| Crystal | Symmetry | System | Method | Remark | Result |
|---|---|---|---|---|---|
| Ti2Nb2MoCo3 | P4mm | 2 + 2 superlattice | r2SCAN | doubtful: it includes the strain energy of another functional's geometry | heat of formation -0.20 eV/atom |
| ZrScAl | P3m1 | 4/4 SL | LDA | - | electronic density of states near the Fermi level (within about 0.4 eV) 1.060 states/eV per atom |
| ordered Ba0.5Sr0.5NiZnGe2 | C222 | - | r2SCAN+rVV10 | - | electronic density of states near the Fermi level (within about 0.4 eV) 0.472 states/eV per atom |
| Ti4GaCuZn6 | P2/m | 1/1 SL | r2SCAN | - | heat of formation -0.30 eV/atom |
| LiCoIrSi | F-43m | 1/1 SL | r2SCAN | - | θ_D^el 507.1 K |
| HfZrZnN | C2/m | 2/2 SL | r2SCAN | - | average nearest-neighbor distance around Zr (CN = 2) 2.248 angstrom; average nearest-neighbor distance around Hf (CN = 2) 2.219 angstrom |
| TiPt2Se3S3 | R3 | 1/1 SL | r2SCAN+D3(BJ) | - | calculated energy gap 0.95 eV |
| Hf2CoPd | Amm2 | - | OFR2 | doubtful: it includes the strain energy of another functional's geometry | heat of formation -0.51 eV/atom |
| ZrNbC | P3m1 | 1/1 SL | r2SCAN | - | electronic density of states near the Fermi level (within about 0.4 eV) 0.759 states/eV per atom |
| Y2SnGe | C2/m | 2 + 2 superlattice | HSE06 | - | volume 25.0 Å³ per atom |
| ordered K0.5Rb0.5CuC2 | P4/mmm | 2/2 SL | r2SCAN | - | heat of formation 0.18 eV/atom |
| ordered Mg0.5Cd0.5Te | P4/mmm | 1/1 SL | PBEsol | doubtful: two programs disagree under PBEsol | absorption index k at 193 nm 2.381 |